Computed values

ordered MoSe0.5Te1.5, two-dimensional (2D) nanosheet, uniaxial strain εyy = +0.5%, y in-plane and ⊥ shortest lattice vector
functional: GGA-PBEsol
lattice parameter along the a axis: 3.425 Å
b-axis lattice constant: 5.961 Å
mean nearest-neighbor separation: 2.612 Å
distance between the outermost atomic planes: 3.671 Å
smallest first-neighbour distance of selenium: 2.525 Å
distance from Se to its farthest first-shell neighbor: 2.531 Å

Li2CuAlAs2 (space group R3m)
functional: GGA-PBEsol
lattice parameter along the a axis: 4.119 Å
c-axis length: 20.32 Å
mass per unit volume: 4.244 g/cm3
mean nearest-neighbor separation: 2.440 Å
smallest first-neighbour distance of lithium: 2.357 Å
distance from Li to its farthest first-shell neighbor: 2.988 Å

BaHfTi2O7 (space group Imma), at 8 GPa
functional: r²SCAN
lattice parameter along the a axis: 6.812 Å
b-axis lattice constant: 7.301 Å
c-axis length: 10.46 Å
mass per unit volume: 6.688 g/cm3
mean nearest-neighbor separation: 1.993 Å
smallest first-neighbour distance of titanium: 1.815 Å

Ti3Se2O4 (space group C2), +3% isotropic strain within the (001) plane
functional: GGA-PBE
lattice parameter along the a axis: 6.093 Å
b-axis lattice constant: 11.74 Å
c-axis length: 6.553 Å
mass per unit volume: 2.599 g/cm3
mean nearest-neighbor separation: 1.950 Å
smallest first-neighbour distance of selenium: 2.413 Å